First-principles data

Crystal, Symmetry, Method, Shear modulus [GPa], Young's modulus [GPa]
tetragonal AgBa₄AsSe₂, P4/mmm, r2SCAN+rVV10, 19, 49
orthorhombic Mn₂CaO₄, Fdd2, r2SCAN+U, 50, 129